PbSiAs2 (R3m), sheet, 3 layers by DFT-PBE (remark: doubtful) => E_vac − EF 3.5 eV
NbW3S4Se4, sheet by DFT-PBEsol => E_vac − EF 5.6 eV
NiHfSi2 (Pmn21, no. 31), (100) surface, slab thickness = 3.8 Å by DFT-PBEsol => E_vac − EF 4.5 eV
W3Nb (Cmmm, no. 65), (010) surface, slab thickness = 9.0 Å by DFT-PBEsol => E_vac − EF 4.8 eV
W2VSi6 (Immm, no. 71), (110) surface, slab thickness = 8.8 Å by DFT (r2SCAN) => E_vac − EF 5.1 eV
gamma-TiCu (P4/nmm), (100) surface, 7.8 Å film by PW91 => E_vac − EF 3.0 eV
IrZr2 (I4/mcm, no. 140), (101) surface, slab thickness = 8.5 Å by DFT (LDA) => E_vac − EF 4.0 eV
CoNiAl2 (P4/mmm), (110) surface, 6.1 Å film by DFT (LDA) (remark: doubtful) => E_vac − EF 4.8 eV
SnCoAg2 (P4/nmm, no. 129), (100) surface, slab thickness = 8.2 Å by optB88-vdW => E_vac − EF 4.7 eV
SnCu2Ag (P21/m, no. 11), (010) surface, slab thickness = 6.5 Å by DFT (LDA) => E_vac − EF 4.8 eV
corundum-type Ti2O3 (R-3c), (0001) surface, 9.3 Å film by DFT (LDA) => E_vac − EF 2.8 eV; vs experiment: Ti2O3 (R-3c): work function = 3.9 eV (single crystal, (10-12) face, UHV cleaved)
PdNbY (I4mm, no. 107), (110) surface, slab thickness = 11.4 Å by DFT (LDA) => E_vac − EF 3.8 eV
TaTe4 (P4/mcc, no. 124), (100) surface, slab thickness = 6.6 Å by DFT (r2SCAN) => E_vac − EF 4.6 eV
anti-rutile Ti2N, (100) surface, slab thickness = 9.9 Å by WC => E_vac − EF 2.5 eV
CoTiSi (Pnma, no. 62), (001) surface, slab thickness = 10.3 Å by DFT-PBE => E_vac − EF 3.8 eV
MnCrTe2 (P-3m1, no. 164), (10-10) surface, slab thickness = 3.5 Å by DFT-PBE => E_vac − EF 4.2 eV